Calculated properties

formula & symmetry & system & theory & result \\
\hline
TlHF$_2$ & R$\bar{3}$m & - & vdW-DF3-opt2 & lowest zone-center optical phonon frequency (negative if imaginary) 85.04 cm^-1 \\
Zn$_2$SnGeN$_4$ & I$\bar{4}$ & - & PET-MAD-S 1.6 (machine-learned potential) & lowest zone-center optical phonon frequency (negative if imaginary) 161.3 cm^-1 \\
PbTi2O5 & Pmmn & at 1.5 GPa & r²SCAN & lowest zone-center optical phonon frequency (negative if imaginary) 40.57 cm^-1; mean high-frequency relative permittivity 5.101; polarization-averaged long-wavelength refractive index 2.259 \\
ZrSi2-type HfGe$_2$ & - & biaxially strained by -4.5% in the (010) plane & PBEsol & lowest zone-center optical phonon frequency (negative if imaginary) 83.50 cm^-1 \\
NiCuSn$_4$ & P4/mmm & - & AM05 & lowest zone-center optical phonon frequency (negative if imaginary) 63.71 cm^-1 \\
BiSeO & I4/mmm & uniaxially strained by +1% along [001] & r²SCAN & lowest zone-center optical phonon frequency (negative if imaginary) 50.87 cm^-1 \\
Hf3PtCu2 & P4/mmm & - & PBEsol & lowest zone-center optical phonon frequency (negative if imaginary) 63.18 cm^-1 \\
InScO3 & Imma & - & HSE06 & lowest zone-center optical phonon frequency (negative if imaginary) 59.11 cm^-1 \\
RbKBr2F2 & Cmcm & +3% biaxial strain in the (100) plane, other dimensions held & r²SCAN & lowest zone-center optical phonon frequency (negative if imaginary) 27.89 cm^-1; mean high-frequency relative permittivity 2.581; polarization-averaged long-wavelength refractive index 1.607 \\
NaBiSn$_2$O$_6$ & R3 & - & r²SCAN+D3(BJ)-ATM & lowest zone-center optical phonon frequency (negative if imaginary) 124.1 cm^-1; mean high-frequency relative permittivity 4.574; polarization-averaged long-wavelength refractive index 2.139; optical anisotropy Δn (n$_e$ − n$_o$) -0.077 \\
GeSbTe$_3$ & P2$_1$/m & at 2 GPa & r²SCAN+rVV10 & lowest zone-center optical phonon frequency (negative if imaginary) 43.88 cm^-1 \\
MnGeN2 & P63/mmc & on the lattice of CoGeN2 & r²SCAN & lowest zone-center optical phonon frequency (negative if imaginary) 55.89 cm^-1 \\
MgNa2SiTe4 & #121 & - & MACE-MPA-0 (machine-learned potential) & lowest zone-center optical phonon frequency (negative if imaginary) 51.67 cm^-1 \\
C49 TiSi2 & Cmcm & - & HSE06 & lowest zone-center optical phonon frequency (negative if imaginary) 200.0 cm^-1 \\
alpha-cristobalite SiO$_2$ & P4$_1$2$_1$2 & biaxially strained by +0.5% in the (001) plane & PBEsol & lowest zone-center optical phonon frequency (negative if imaginary) 40.24 cm^-1 \\
YTaN2O & Pmc21 & - & PBEsol & lowest zone-center optical phonon frequency (negative if imaginary) 88.82 cm^-1; mean high-frequency relative permittivity 8.883; polarization-averaged long-wavelength refractive index 2.980 \\
Ag2CdSiS4 & Pmn21 & -1.2% biaxial strain in the (010) plane & r²SCAN & lowest zone-center optical phonon frequency (negative if imaginary) 29.93 cm^-1; mean high-frequency relative permittivity 5.785; polarization-averaged long-wavelength refractive index 2.405 \\
Ba$_4$Hf$_3$O$_{10}$ & I4/mmm & - & PBEsol & lowest zone-center optical phonon frequency (negative if imaginary) 50.07 cm^-1; mean high-frequency relative permittivity 4.620; polarization-averaged long-wavelength refractive index 2.149; optical anisotropy Δn (n$_e$ − n$_o$) 0.009 \\
Zn$_2$SCl$_2$ & P$\bar{3}$m1 & - & SevenNet-0+D3(BJ) (machine-learned potential) & lowest zone-center optical phonon frequency (negative if imaginary) 62.55 cm^-1 \\
KLiHgF6 & P312 & - & r²SCAN & lowest zone-center optical phonon frequency (negative if imaginary) -151.3 cm^-1 \\
Al$_3$NPAs & P3m1 & biaxially strained by -0.5% in the (11$\bar{2}$0) plane & r²SCAN & lowest zone-center optical phonon frequency (negative if imaginary) 85.26 cm^-1 \\
Pb$_2$Sb$_2$O$_7$ & Imma & - & r²SCAN & lowest zone-center optical phonon frequency (negative if imaginary) -39.70 cm^-1 \\
PtZnSi & P4/nmm & - & PBEsol & lowest zone-center optical phonon frequency (negative if imaginary) 79.96 cm^-1; phonon-limited basal-plane resistivity at 300 K 15.59 μΩ cm; ρ$_{ph}$(300 K) along c 24.56 μΩ cm; λ 0.837; conduction-electron mean free path at 300 K 5.886 nm \\
YPtP$_2$ & I$\bar{4}$m2 & - & SevenNet-0 (machine-learned potential) & lowest zone-center optical phonon frequency (negative if imaginary) 65.48 cm^-1 \\
FeB$_2$ & R$\bar{3}$m & - & PBEsol & lowest zone-center optical phonon frequency (negative if imaginary) 248.5 cm^-1 \\
LiO$_8$ & Cm & at 3 GPa & PBEsol & lowest zone-center optical phonon frequency (negative if imaginary) -34.54 cm^-1 \\
Cs3O4F & I4/mmm & - & r²SCAN & lowest zone-center optical phonon frequency (negative if imaginary) 22.82 cm^-1 \\
Zr$_3$TaNi$_2$ & Fmm2 & - & PBEsol & lowest zone-center optical phonon frequency (negative if imaginary) 106.1 cm^-1; λ 0.466; conduction-electron mean free path at 300 K 3.175 nm \\
MgPt$_2$Al & P4/mmm & fixed MgAu$_2$Al cell & LDA & lowest zone-center optical phonon frequency (negative if imaginary) 64.94 cm^-1 \\
Cd$_2$InBiO$_6$ & R3 & - & HSE06 & lowest zone-center optical phonon frequency (negative if imaginary) 94.67 cm^-1 \\
Ca2Co3Au & R-3m & -1% biaxial strain in the (10-10) plane & r²SCAN & lowest zone-center optical phonon frequency (negative if imaginary) 114.1 cm^-1 \\
CsIO$_3$ & R3m & - & r²SCAN & lowest zone-center optical phonon frequency (negative if imaginary) 80.72 cm^-1; κ$_l$,avg (300 K) 1.127 W/mK; basal-plane (⊥ c) lattice thermal conductivity at T = 300 K 1.175 W/mK; lattice thermal conductivity parallel to c (300 K) 1.033 W/mK; average κ$_L$ at 300 K (isotopically pure) 1.130 W/mK \\